Crystal	Space group	System	Functional	Result
ScCsSe₂	R3̄m, No. 166	-	PBE	density 4.70 g/cm³; energy above competing phases -94 meV/atom; cohesive energy 4.09 eV/atom
LiNa₅Sb₂	P4̄m2, No. 115	-	r²SCAN	energy of formation -0.57 eV/atom
MoCs₃O₃	R3̄, No. 148	compare: mixture	PBE	volume in PBE 27.02 Å³ per atom; formation energy in PBE -1.515 eV per atom
RhRb₄O₄	I4/m, No. 87	-	r²SCAN	energy to give off O2 4.73 eV per molecule; mass that the first step gives off as O2 4.7 %
Fe₂HgSe₄	I4̄, No. 82	transition: Curie	r2SCAN linear response, Monte Carlo	Curie temperature by linear response 828 K
ZrMoZn	Imma	-	r²SCAN	density 8.05 g/cm³; energy above competing phases 101 meV/atom; cohesive energy 4.42 eV/atom; states at Fermi level 0.87 per eV per atom
Lu₅CsSe₈	C2/m, No. 12	-	HSE06	theoretical least direct gap 2.56 eV
InGaI2	Pmma	-	HSE06	theoretical band gap 1.65 eV
La₂TeI₄	C2/m, No. 12	-	r2SCAN+rVV10	theoretical band gap 1.36 eV
K2AgAsSe4	I-42m	-	HSE06	theoretical band gap 1.47 eV
TeSCl₈	Fmm2, No. 42	-	r2SCAN+D4	volume 28.4 Å³/atom
PtK₂H₃	Cmmm, No. 65	-	r²SCAN	density 3.81 g/cm³; energy above competing phases 26 meV/atom; cohesive energy 2.82 eV/atom